DFT results

MnNiZn2Te4 [No. 25], -1% (001) biaxial strain by PBE (remark: doubtful) -> distance from Zn to its farthest first-shell neighbor 2.674 Å, strain component in the direction normal to (001) 1.444 %
MgCd2ZnTe4 [No. 6], under 1.5 GPa pressure by r2SCAN -> distance from Zn to its farthest first-shell neighbor 2.680 Å, (V − V_0)/V_0 -3.284 %
ZnSnPAs [No. 24], -3% (001) biaxial strain by PBE -> distance from Zn to its farthest first-shell neighbor 2.469 Å, strain component in the direction normal to (001) 2.793 %
Ni5AuZn6 [Pmmm], -1% uniaxial strain along [100] by PBEsol -> distance from Zn to its farthest first-shell neighbor 2.897 Å, strain averaged over the two transverse directions 0.427 %
Zn2GeSiN4 [No. 7], +1.5% (010) biaxial strain by PBEsol -> distance from Zn to its farthest first-shell neighbor 2.072 Å, strain component in the direction normal to (010) -0.945 %
Sn5ZnO6 [No. 25] by r²SCAN+D3(BJ) -> distance from Zn to its farthest first-shell neighbor 2.023 Å
Cd2ZnS2Se [Imm2], +1% uniaxial strain along [100] by PBEsol -> distance from Zn to its farthest first-shell neighbor 2.462 Å, strain averaged over the two transverse directions -0.342 %
MgCd3Zn3O7 [Cm], -1.6% uniaxial strain along [001] by PBE -> distance from Zn to its farthest first-shell neighbor 2.028 Å, strain averaged over the two transverse directions 0.503 %
MgCd2Zn3O6 [No. 21], +0.5% (010) biaxial strain by PBE -> distance from Zn to its farthest first-shell neighbor 2.033 Å, strain component in the direction normal to (010) -0.773 %
MgCdZn2Te4 [No. 8], +0.75% (001) biaxial strain by r2SCAN -> distance from Zn to its farthest first-shell neighbor 2.683 Å, strain component in the direction normal to (001) -0.746 %
Mg3ZnO4 [No. 12], -3.6% (001) biaxial strain by PBEsol -> distance from Zn to its farthest first-shell neighbor 2.186 Å, strain component in the direction normal to (001) 2.591 %
HgZn4S3Se2 [No. 8], -2% (0001) biaxial strain by PBEsol -> distance from Zn to its farthest first-shell neighbor 2.434 Å, strain component in the direction normal to (0001) 1.385 %
BeZn2 [No. 38], -0.5% (100) biaxial strain by PBE -> distance from Zn to its farthest first-shell neighbor 2.861 Å, strain component in the direction normal to (100) 0.314 %
MgCd4ZnTe6 [No. 8], -0.5% (001) biaxial strain by r2SCAN -> distance from Zn to its farthest first-shell neighbor 2.703 Å
Fe6ZnSi [No. 10], +0.8% [100] uniaxial strain by PBE -> distance from Zn to its farthest first-shell neighbor 3.041 Å, strain averaged over the two transverse directions -0.159 %
EuZnAlP2 [No. 11], +1.5% [010] uniaxial strain by PBE -> distance from Zn to its farthest first-shell neighbor 2.552 Å, strain averaged over the two transverse directions -0.436 %